First-principles data

Q: What does HSE06+D3(BJ) give for Si2C3 in Imma, orthorhombic (remark: doubtful: the k-mesh, or the interpolation on it, may be too coarse)?
A: The density of states N(E) averaged over approximately EF ± 0.2 eV is 0.173 states/eV per atom.

Task: estimate the HSE06 hybrid DFT result for WGe2 in I4/mmm, tetragonal (+1.2% biaxial strain in the (001) plane).
Answer: density of states N(E) averaged over approximately EF ± 0.2 eV 0.094 states/eV per atom, strain-induced change in total energy 5.946 meV/atom and average in-plane stress (σxx + σyy)/2 (tensile > 0) 5.184 GPa

Task: estimate the r2SCAN meta-GGA result for cubic perovskite SrFeO3 in Pm-3m (-1% biaxial strain in the (001) plane).
Answer: density of states N(E) averaged over approximately EF ± 0.2 eV 0.172 states/eV per atom, spin polarization ratio near the Fermi energy 9.07 %, highest spin magnetic moment among all atomic sites 3.325 μ_B, strain-induced change in total energy 2.296 meV/atom and average in-plane stress (σxx + σyy)/2 (tensile > 0) -3.050 GPa
Experiment gives unstrained SrFeO3 (cubic perovskite, Pm-3m) an ordered moment of 2.7 μB (for Fe, spiral order, near-stoichiometric oxygen).

Task: estimate the DFT (PBEsol) result for Au2Pb5 in R-3m, rhombohedral (at 1.5 GPa).
Answer: density of states N(E) averaged over approximately EF ± 0.2 eV 0.509 states/eV per atom

Q: What does r2SCAN meta-GGA give for CdO in Fm-3m (-4.5% uniaxial strain along [001])?
A: The density of states N(E) averaged over approximately EF ± 0.2 eV is 0.030 states/eV per atom, the strain-induced change in total energy is 14.04 meV/atom and the axial stress under uniaxial loading (tensile positive) is -8.027 GPa.

Q: What does HSE12s give for Co3AgAl4 in P4/mmm, tetragonal (at 3 GPa) (remark: doubtful: the k-mesh, or the interpolation on it, may be too coarse)?
A: The density of states N(E) averaged over approximately EF ± 0.2 eV is 0.237 states/eV per atom.

Task: estimate the DFT (PBEsol) result for NbSbTe in P4/nmm, tetragonal (on the lattice of PuSbTe).
Answer: density of states N(E) averaged over approximately EF ± 0.2 eV 1.072 states/eV per atom

Task: estimate the DFT (PBEsol) result for SnSbSe2 in P21/m.
Answer: density of states N(E) averaged over approximately EF ± 0.2 eV 0.173 states/eV per atom